With MACE-MPA-0 (machine-learned potential), we obtain for Ca2Ir4InGe3 (space group P-4m2) (-3.6% uniaxial strain along [001]) a mean atomic volume of 19.0 Å3/atom.
With PBEsol, we obtain for VNiGe (space group P-6m2) a DOS within ~0.2 eV of EF of 1.052 states/eV per atom, an average electron speed at the Fermi level of 1.848 10⁵ m/s and a relative energy E_rel (reference: Pnma structure) of 73.80 meV atom⁻¹.
With r²SCAN, we obtain for Rb4Te3Se (space group Pm) (on the lattice of Cs4Te3Se) an average distance from each atom to its closest neighbor of 3.199 Å and an avg. NN distance at the Rb site (11 neighbors) of 3.986 Å.
Calculations on Cs2KRbS6 (space group Cm) with r²SCAN yield a mean atomic volume of 31.9 Å3/atom.